Computed values

Calculations on Sb_Ti in tetragonal PbTiO3 (P4mm, tetragonal) with HSE06 yield a closest antimony–oxygen distance, charge state +1 of 1.91 Å, an off-center displacement of Sb (charge state +1) of 0.23 Å, a closest antimony–oxygen distance, charge state -1 of 2.02 Å and an off-center displacement of Sb (charge state -1) of 0.12 Å. Calculations on Sb_Hf in ordered Hf0.5Zr0.5O2 (Cmmm, orthorhombic) with HSE06 yield a closest antimony–oxygen distance, charge state +1 of 2.00 Å, an off-center displacement of Sb (charge state +1) of 0.00 Å, a closest antimony–oxygen distance, charge state -1 of 2.18 Å and an off-center displacement of Sb (charge state -1) of 0.02 Å. With DD-RSH-CAM, we obtain for Sb_Zr in zircon-type ZrSiO4 a closest antimony–oxygen distance, charge state +1 of 2.05 Å, an off-center displacement of Sb (charge state +1) of 0.00 Å, a closest antimony–oxygen distance, charge state -1 of 2.26 Å and an off-center displacement of Sb (charge state -1) of 0.00 Å. With HSE06, we obtain for Sb_Ta in Aurivillius-phase SrBi2Ta2O9 (Cmc2_1, orthorhombic) (remark: this charge state isn't settled) a closest antimony–oxygen distance, charge state +2 of 1.88 Å, an off-center displacement of Sb (charge state +2) of 0.27 Å, a closest antimony–oxygen distance, charge state 0 of 1.93 Å, an off-center displacement of Sb (charge state 0) of 0.04 Å, a closest antimony–oxygen distance, charge state -2 of 2.02 Å and an off-center displacement of Sb (charge state -2) of 0.16 Å.